DFT results

We ran PBEsol+DMFT on Zn₆MnMg (Amm2) and found that its long-time d-shell moment in the paramagnet (maximum over sites) is 2.658 μ_B and its largest instantaneous d-shell moment m_inst is 2.969 μ_B.

We ran HSE06 on Cd₂ZnBeSeTe₃ (Cm) and found that its bulk modulus is 47 GPa.

We ran r2SCAN+rVV10 on a Mg dopant on a Si site (Mg(Si)) in Fe₂MnSi (Fm-3m) (sublattice concentration 1/8) (remark: doubtful: it includes the strain energy of another functional's geometry) and found that its energy of substitution is 4.12 eV.

When a Hf dopant on a Ti site (Hf(Ti)) in In₅Ti₂ (P4/mbm) (sublattice concentration 1/8) is calculated with MS0, the electronic density of states near the Fermi level (within about 0.4 eV) is 0.611 states/eV per atom.

We ran PBEsol on Pt substituting for Au (12-fold site) in Au5SiSb (P4/mmm) (1 in 20) and found that its electronic density of states near the Fermi level (within about 0.4 eV) is 0.277 states/eV per atom.

We ran LDA on an Al dopant on a Fe site (Al(Fe)) (site 6 of 6) in CoFe₁₁ (P-6m2) (Al doping level: 9.09%) and found that its electronic density of states near the Fermi level (within about 0.4 eV) is 1.568 states/eV per atom, its degree of spin polarisation around EF is -23.98 %, its total magnetic moment per cell is 25 μ_B and its maximum local spin moment is 2.451 μ_B.

We ran r2SCAN on the (001) surface of calcium nitride fluoride (Ca₂NF) (Fd-3m) (t_film = 9.9 Å) and found that its γ_surf is 0.69 J/m2.

We ran HISS on CrMg₃N₄ (Pmn2₁) and found that its computed maximum bandgap in the neighbourhood of the Fermi energy is 3.514 eV and its computed energy gap between occupied and unoccupied states is 3.514 eV.

We ran TPSS on Ti2VMo5N4 (Pmm2) and found that its electronic density of states near the Fermi level (within about 0.4 eV) is 0.557 states/eV per atom.

We ran r2SCAN on a neutral P monovacancy (V(P)) in CuMgP (F-43m) (relative to the pure elements, supercell of 24 atoms) (remark: doubtful) and found that its formation enthalpy is 2.09 eV.

We ran PET-OMat-S+D3(BJ) (machine-learned potential) on a neutral Zr monovacancy (V(Zr)) (site 2 of 2) in a sheet of Zr₂HfS₃Se₃ (relative to the pure elements, supercell of 27 atoms) and found that its formation enthalpy is 6.18 eV.

We ran rev-vdW-DF2 on Al substituting for Zn (site 2 of 2) in Zn2SnGeO6 (R3) (1 in 8) and found that its computed maximum bandgap in the neighbourhood of the Fermi energy is 1.354 eV and its computed energy gap between occupied and unoccupied states is 0.000 eV.

When Ni₂Pt₂Co₃Fe₃ (Pm) is calculated with r2SCAN, the electronic density of states near the Fermi level (within about 0.4 eV) is 0.643 states/eV per atom, the degree of spin polarisation around EF is -60.47 % and the maximum local spin moment is 3.017 μ_B.

Experimentally, FeF2 (TiO2 type, P42/mnm) has a formation enthalpy of -706 kJ/mol, or -2.44 eV/atom. We ran HSE06 on iron(II) fluoride (FeF₂) (Pbcn) (remark: not the ground state; doubtful: it includes the strain energy of another functional's geometry) and found that its E_f is -2.49 eV/atom.

When a Ge dopant on a N site (Ge(N)) (6-fold site) in wurtsalt ZrZnN₂ (sublattice concentration 1/18) is calculated with r2SCAN+D3(BJ), the energy of substitution is 4.23 eV.

We ran PET-OMat-S (machine-learned potential) on SrRh2Al2 (P4/nmm) and found that its lowest optical phonon frequency at Γ (imaginary shown as negative) is 70.52 1/cm.